## Co$_{13}$Ir$_{2}$ in P-1, #2, $\mathrm{Se_{i}}$
DFT (r2SCAN) results
remark: with the framework broken
binding energy of one added Se atom: -3.78 eV